DFT results

r²SCAN gives As-site Ga near the Al<sub>2</sub>O<sub>3</sub>/GaAs(001) interface with arsenic-terminated GaAs (1.5 Å into the GaAs from interface 2, the lower As-terminated (001) face of GaAs against Al2O3, at a site bonded to 1 Al + 1 As + 2 Ga, Fermi level at the VBM of GaAs, against α-Ga and grey As) (remark: one site in one model; includes a wider rearrangement of the stack; not checked against measurements) a formation energy of the defect with charge q = 0 of 1.16 eV. r²SCAN+rVV10//rev-vdW-DF2 gives c-CH<sub>2</sub>CH<sub>2</sub>CH<sub>2</sub>CH<sub>2</sub>CH<sub>2</sub>CH on RuAl(110) with mixed Al/Ru termination (remark: the same calculation in rev-vdW-DF2 missed its lab check; the slab's lower magnetic state isn't used) a formation energy relative to CH<sub>4</sub>(g) and H<sub>2</sub>(g) of 4.20 eV. HSE gives a single F-for-O substitution in an amorphous oxide with cation composition In:Ga:Zn = 1:3:6 (average of 6 sites where the defect anion has 1 Ga and 2 Zn neighbors, Fermi level at the CBM, relative to ½F<sub>2</sub> and ½O<sub>2</sub>) (remark: a learned potential made the glass; not checked against measurements) a formation energy at charge +1 of -0.45 eV. rev-vdW-DF2 gives TaBr adsorbed on Si-terminated TaSi2(10-12) precovered with 15.7 Si per nm² (1.53 nm² cell) (remark: this method missed its lab check on clean surfaces; the layer has a lower arrangement that the search missed; the layer is metastable) a formation energy with Ta(s), HBr(g) and H<sub>2</sub>(g) as reference states of -2.43 eV. HSE predicts that H at an interstitial site near the interface between (11-20)-oriented 4H-SiC and its SiO<sub>2</sub> overlayer (2.2 Å from interface 1 on the a-SiO<sub>2</sub> side, q = +1: 1 O neighbours, q = -1: 1 O neighbours, E<sub>F</sub> = E<sub>VBM</sub>(4H-SiC), H<sub>2</sub> molecule as reference) (remark: one site in one model; the H stays a proton, with its electrons on the stack's own atoms; its depth differs with its charge; not checked against measurements) has a formation energy of the defect with charge q = -1 of 1.68 eV. HISS gives H_i near the interface of In<sub>0.5</sub>Ga<sub>0.5</sub>P grown pseudomorphically on GaAs(001) (5.3 Å into the In0.5Ga0.5P from interface 1, bonded to 1 P at charge +1, bonded to 1 Ga at charge -1, Fermi level at the VBM of GaAs, against H2 molecules) (remark: one site in one model; not checked against measurements) a formation energy of the defect with charge q = 0 of 1.96 eV. HISS gives Al_Ga near the a-Al<sub>2</sub>O<sub>3</sub>/a-InGaZnO<sub>4</sub> interface (0.3 Å into the amorphous InGaZnO4 from interface 2, at a site bonded to 5 O, Fermi level at the VBM of amorphous InGaZnO4, against fcc Al and α-Ga) (remark: one site in one model; a hybrid's energy for a metal is a doubtful reference; not checked against measurements) a formation energy of the defect with charge q = +1 of -4.70 eV and a formation energy of the defect with charge q = 0 of -2.89 eV. HISS gives interstitial-type In defect near the boundary of non-crystalline Al<sub>2</sub>O<sub>3</sub> on non-crystalline InGa<sub>3</sub>Zn<sub>2</sub>O<sub>8</sub> (2.8 Å into the amorphous InGa3Zn2O8 from interface 1, bonded to 6 O at charge +3, bonded to 1 Ga + 3 O at charge +1, Fermi level at the VBM of amorphous InGa3Zn2O8, against tetragonal In) (remark: one site in one model; includes a wider rearrangement of the stack; not converged with the cell's size; a hybrid's energy for a metal is a doubtful reference; not checked against measurements) a formation energy of the defect with charge q = +3 of -8.69 eV. HISS gives interstitial O near the interface of monoclinic HfO2(001) on amorphous SiO2 (6.3 Å into the monoclinic HfO2 from interface 1, bonded to 3 Hf + 1 O at charge +2, bonded to 3 Hf at charge -2, Fermi level at the VBM of monoclinic HfO2, against O2 molecules) (remark: one site in one model; not checked against measurements) a formation energy of the defect with charge q = +2 of -2.15 eV, a formation energy of the defect with charge q = 0 of 1.83 eV and a formation energy of the defect with charge q = -1 of 5.04 eV. rev-vdW-DF2 predicts that Cu(CH3C(O)CHC(CH2)O)(P(CH3)3) adsorbed on Al/Cu-terminated η2-CuAl(001) (axes b < c < a) (remark: this method missed its lab check; a bond is so stretched that an adsorbate may be little more than its pieces) has an E<sub>f</sub> [Cu(s)/CH<sub>4</sub>(g)/H<sub>2</sub>O(g)/PH<sub>3</sub>(g)/H<sub>2</sub>(g) references] of 3.25 eV. RPBE//rev-vdW-DF2 predicts that Hf(HN(CH3)2)(N(CH3)2)3N adsorbed on Hf/N-terminated HfN(100) (remark: the same calculation in rev-vdW-DF2 missed its lab check) has a formation energy referenced to solid Hf and gas-phase CH<sub>4</sub>, NH<sub>3</sub> and H<sub>2</sub> of 6.62 eV. HSE06 (relaxed in HSE06) gives interstitial fluorine in amorphous InGaZnO<sub>4</sub> quenched at 3 K/ps (site hosting it as a fluoride ion at q = -1, F bound to Ga, Zn and In at 2.00, 2.13 and 2.30 Å respectively, Fermi energy at the conduction band edge, ½F<sub>2</sub> reference) (remark: a learned potential made the glass; not checked against measurements; one site in one model; includes a lasting rearrangement of the glass) a formation energy at charge -1 of -3.37 eV.